First-principles data

## bixbyite In2O3 (Ia-3), substitutional S impurity at the O site (SO), charge +1, spin 1/2, about C1 symmetry, nucleus: In with 6 O at 2.12 to 2.25 Å, 3.57 Å from the atom with the most spin
HSE06 results
remark: this charge is never the stable one; the isotropic part lacks core polarization
principal ¹¹⁵In hyperfine coupling constant of smallest magnitude: -50.7 MHz
principal ¹¹⁵In hyperfine coupling constant of intermediate magnitude: -51.2 MHz
¹¹⁵In hyperfine A-tensor eigenvalue with the largest absolute value: -55.1 MHz

## dissociation of adsorbed H2 into 2 H adatoms on Ru(0001) at a Cp coverage of 2.5 nm⁻², 1.59 nm² cell
harmonic transition-state theory on RPBE//rev-vdW-DF2 results
base-10 logarithm of the per-site reverse rate constant in s⁻¹ at 300 °C and unit coverages: 5.8
log10 of the reactive sticking probability at 300 °C, assuming no blocking by the layer: -0.3

## amorphous Ga2O3 (a-Ga2O3), Ga atom (bonded to 5 O; 3.72 Å from the defect) at interstitial H (charge -1; as H on metal; nearest metals Ga at 1.5 Å, Ga at 2.9 Å, Ga at 2.9 Å, Ga at 3.0 Å and Ga at 3.0 Å)
LAK on r2SCAN geometries results
remark: such values missed their lab check; a learned potential made the glass; usually not the lowest form at this charge; includes a lasting rearrangement of the glass
nuclear quadrupole coupling constant C_Q of ⁷¹Ga: 13.0 MHz

## rutile TiO2 with 1 Mg for Ti and 1 O vacancy in 8 formula units, lowest arrangement found, (001) film at +2% biaxial strain, space group Cm, the ideal rutile cell's axes a ≤ b
PBEsol on r2SCAN+rVV10 geometries results
remark: not checked against measurements
average oxygen Born charge along a: -2.62 e
average Z*bb(O): -2.62 e
average c-axis Born charge of oxygen: -3.14 e

## reaction of Ti(OH)2(OOH)(NHTi(OH)3) with H2O2 in water to yield Ti(OH)2(OOH)2 and Ti(OH)3(NH2), undissociated molecules at 1 mol/L in pure water, no explicit solvent
DLPNO-CCSD(T)/CBS//B3LYP-D4 plus ωB97M-V/SMD solvation results
remark: checked against only a few measurements
Gibbs free energy of reaction at 25 °C: -68.7 kJ/mol

## ZrO2 (Pca21), Bi on Zr's site
r2SCAN with HSE06 band edges results
remark: this method missed its lab check on levels
no-phonon line energy for electron trapping by the defect in charge state +1: 3.49 eV
lattice relaxation energy for electron capture by the +1 charge state: 1.01 eV
mean phonon energy Eph for capture of an electron by the +1 charge state: 76 meV
lower limit on the Huang–Rhys factor for electron capture by a center of charge +1: 13.3
classical barrier for nonradiative electron capture in the +1 charge state: 1.54 eV
full width at half maximum of the emission band at 300 K for electron capture at charge +1: 0.69 eV

## amorphous HfO2 surface with an OH density of 6.7 nm⁻², reaction O-H* + Hf(NMe2)4 → O-Hf(NMe2)3* + HNMe2 (Hf(NMe2)4 = tetrakis(dimethylamido)hafnium) at a full inhibitor layer of trimethoxy(propyl)silane (bound by Si(nPr)(OMe)3 + H* → SiC5H13O2* + CH4O; 2.5 per nm²), less one molecule per cell,, 1.19 nm² cell
HSE06-D3(BJ)//r2SCAN+rVV10 results
remark: not checked against measurements; one patch of a glass that a learned potential made; the top may be a constrained point on the way into the layer
ETS − E(separated reactants): -0.26 eV
ETS(inhibited) − ETS(uninhibited), each at its best site: 1.79 eV

## surface vacancy on fcc Al(331), in a larger cell of 135 sites, ideal cut
PBEsol results
remark: the same calculation in r2SCAN missed its lab check on pure metals' adatoms
migration energy along [-110]: 0.54 eV
migration energy perpendicular to [-110]: 1.12 eV